DFT results

B2GP-PLYP-D3(BJ)//ωB97X-D3(BJ) run on the gas-phase ion-pair formation e⁻ + Mo(O)H2 → Mo(O)H⁺ + H⁻ + e⁻ (remark: not checked against measurements) finished: thermodynamic threshold energy at 0 K = 10.19 eV
r²SCAN run on Si (Fd-3m, #227), ordered alloy formed by replacing 1 out of every 32 Si atoms with Sn, neutral Si31Sn cell of symmetry I-43m, in tension along [111], other stresses relaxed finished: interatomic distance for the most elongated Si–Si neighbor pair under 0% tensile strain = 2.373 Å, interatomic distance for the most elongated Si–Si neighbor pair under 1% tensile strain = 2.389 Å, interatomic distance for the most elongated Si–Si neighbor pair under 2.5% tensile strain = 2.415 Å, interatomic distance for the most elongated Si–Si neighbor pair under 5% tensile strain = 2.461 Å, interatomic distance for the most elongated Si–Si neighbor pair under 7.5% tensile strain = 2.515 Å, interatomic distance for the most elongated Si–Si neighbor pair under 10% tensile strain = 2.576 Å
r2SCAN+rVV10 run on monoclinic (P21/c) Hf0.5Zr0.5O2 with Gd on 6.25% of the cation sites, Ga on 6.25% of the cation sites and compensating vacancies on 3.12% of the O sites, stress-free, one quasi-random Hf14Zr14Gd2Ga2O62 cell (remark: not checked against measurements) finished: average high-frequency dielectric constant ε_∞ = 4.61
r2SCAN + dilute-defect thermodynamics with r2SCAN vibrations run on Al3Li (Pm-3m, #221), native lithium interstitial, in an open site, not as a dumbbell, lowest such form found (remark: not checked against measurements) finished: log10 c_eq (per lattice site) at 400 °C, stoichiometric composition = -15.9, log10 c_eq (per lattice site) at 400 °C, Al-rich by 0.2 at.% = -15.9, log10 c_eq (per lattice site) at 400 °C, Li-rich by 0.2 at.% = -15.8
r2SCAN-D4//ωB97X-D3(BJ) run on dissociative electron ionisation of an isolated BH2(OH2) molecule giving neutral BH(OH2), H⁺ and 2 outgoing electrons (remark: not checked against measurements; a structure keeps a stray imaginary mode; the neutral has a lower form) finished: thermodynamic threshold energy at 0 K = 17.66 eV
HSE06 on r2SCAN geometries run on amorphous phase of InGaZnO4 (3 K/ps quench), Ga atom (bonded to 5 O at 1.87 to 2.13 Å), defect-free, quenched sample 8 (remark: such values missed their lab check; a learned potential made the glass) finished: quadrupole interaction constant C_Q of the ⁷¹Ga nucleus = 13.0 MHz
ωB97M-V//ωB97X-D3(BJ) run on gaseous PFCl2, name: dichlorofluorophosphine finished: contribution of chlorine 3p atomic orbitals to the molecular orbital that loses an electron on vertical ionization = 45 %, contribution of phosphorus 3p atomic orbitals to the molecular orbital that loses an electron on vertical ionization = 26 %, contribution of phosphorus 3s atomic orbitals to the molecular orbital that loses an electron on vertical ionization = 20 %, contribution of fluorine 2p atomic orbitals to the molecular orbital that loses an electron on vertical ionization = 7 %, RMS radius of the orbital vacated by vertical ionization = 1.8 Å
r2SCAN+rVV10 on rescaled r2SCAN geometries run on CoSi (P213, #198), one C atom captured by the Co monovacancy, C next to 2 Co and 4 Si (remark: not checked against measurements) finished: binding energy of interstitial carbon to the vacancy excluding ZPE (positive for attraction) = 0.77 eV, energy released when the vacancy captures an interstitial C atom (positive if exothermic, with r²SCAN zero-point correction) = 0.81 eV
B2GP-PLYP-D3(BJ)//ωB97X-D3(BJ) run on removal of one fluorine atom from an isolated RuF3(NH2) molecule to leave RuF2(NH2) (remark: not checked against measurements; a ground state's spin is unsure) finished: ΔE_diss(0 K) = 3.41 eV
PBE0-D3(BJ)//ωB97X-D3(BJ) run on removal of one bromine atom from an isolated RuOBr2 molecule to leave RuOBr (remark: not checked against measurements; a ground state's spin is unsure) finished: ΔE_diss(0 K) = 2.97 eV
r2SCAN ΔSCF on HSE06 geometries run on amorphous SiO2 on β-Ga2O3(-201), Ga atom (bonded to 4 O at 1.83 to 1.88 Å; 5.2 Å into the β-Ga2O3 from the interface) in a stack (remark: atoms' shifts narrowly missed their lab check; one small model of the interface) finished: Ga 2p CLS vs. the average BE in the β-Ga2O3 interior = 0.06 eV
DD-r2SCAN run on beta-Ga2O3, native oxygen interstitial, in its lowest form at each charge (remark: not checked against measurements) finished: minimum principal component of the elastic dipole tensor for q = 0 (positive = expansive) = 5.2 eV, intermediate principal elastic dipole component, charge 0 (sign convention: positive = expansive) = 10.7 eV, largest principal value of the elastic dipole tensor in charge state 0 (positive for lattice expansion) = 16.9 eV
HSE06-D3(BJ)//r2SCAN+rVV10 run on amorphous Si3N4 surface with 4.3 NH2 nm⁻² and 4.3 NH nm⁻², reaction [C7H5O2]* + MoCl5 → Cl* + [C7H5O2]MoCl4 at a full inhibitor layer of benzoic acid (bound by PhCOOH + NH2* → C7H5O2* + NH3; 4.3 per nm²), 1.16 nm² cell (remark: not checked against measurements; from a constrained structure, not a true saddle; its edge-sharing tetrahedra may be unusually reactive; its electronic state is in doubt; one patch of a glass that a learned potential made; the slab has a lower form) finished: E_a from the adsorbed state = 4.22 eV
rev-vdW-DF2//r2SCAN+rVV10 run on hexafluoroacetylacetone (enol) adsorbed on hydroxylated α-Al2O3(0001), with 15.3 bridging OH per nm², coverage 0.73 per nm², reacted: split into C5HO2F6 (unbound) and H (on O), 1 O-H bond opened (remark: not checked against measurements; other products may be lower) finished: ΔE_ads, reactive, from the gas phase (exothermic < 0) = -1.11 eV
ωB97M-V/SMD//B3LYP-D4 with no outer waters run on [Fe(CN)6]³⁻ trianion in the aqueous phase, octahedral, doublet, ligand bound by 6 C; ligand, in any protonation state: cyanide (remark: a species' energy may be somewhat high, as it was relaxed in another filling of its open shell) finished: IAO partial charge of Fe = 0.92 e, mean IAO partial charge per coordinated CN = -0.65 e, Fe spin population = 1.08
r2SCAN + spin-orbit coupling + Boltzmann transport with a constant mean free path run on SrRh2P2 (I4/mmm), r2SCAN structure (remark: not checked against measurements) finished: transverse orbital magnetoresistance ratio averaged over three axes for field times mean free path of 100 T nm = 0.73 %, transverse orbital magnetoresistance ratio averaged over three axes for field times mean free path of 1000 T nm = 32 %, orbital Δρ_∥/ρ_0 averaged over three axes at Bℓ = 100 T·nm = 0.23 %, orbital Δρ_∥/ρ_0 averaged over three axes at Bℓ = 1000 T·nm = 8.4 %